First-principles data

fcc Al Σ5(210)[001] symmetric tilt grain boundary with substitutional Pb, one Pb atom per 0.18 nm² of boundary, pulled along its normal at 0 K with the lateral lattice held, 32-site bicrystal 4.0 Å across at its narrowest with boundaries 15 Å apart by RPBE (remark: not checked against measurements) => change in the ideal tensile strength from the clean boundary's -53.6 %
O at an interstitial site in the Σ9(114)[1-10] symmetric tilt grain boundary of bcc Mo, one O atom per 0.21 nm² of boundary, pulled along its normal at 0 K with the lateral lattice held, 36-site bicrystal 4.5 Å across at its narrowest with boundaries 14 Å apart by DFT (PBEsol) (remark: not checked against measurements) => change in the ideal tensile strength from the clean boundary's -18.6 %